{"compound": "amorphous HfO₂ film with Pt(111) top and bottom electrodes", "system": "interface-2", "method": "r²SCAN", "remark": "one small model of the interface", "areal number density of Pt-Hf interface bonds (electrode to oxide) [per nm²]": 6.9, "average Pt-Hf bond length at the electrode/oxide interface, from electrode to oxide [Å]": 3.03, "areal number density of Pt-O interface bonds (electrode to oxide) [per nm²]": 5.9, "average Pt-O bond length at the electrode/oxide interface, from electrode to oxide [Å]": 2.11}